DFT results

With DD-PBE0 on HSE06 geometries, we obtain for a defect pair of Sc at the Hf position and Sc at the Hf position in baddeleyite-type HfO₂ (charge -1, spin 1/2, about C1 symmetry, nucleus: O with 2 Hf at 2.01 to 2.03 Å and 1 Sc at 2.15 Å, 2.77 Å from the atom with the most spin) (remark: this charge is never the stable one) a ¹⁷O Fermi contact term of -2.58 MHz, a ¹⁷O dipolar hyperfine coupling T (A∥ = a_iso + 2T) of -4.00 MHz, a ¹⁷O quadrupolar coupling constant C_Q of 0.72 MHz and an integrated spin magnetization in the atom's Voronoi volume of 0.021 electrons.